Computed values

Rh-Pt-Al compound RhPt4Al5 [P4/m], (101) slab, t_film = 5.6 Å / HISS / calculated band gap 0.00 eV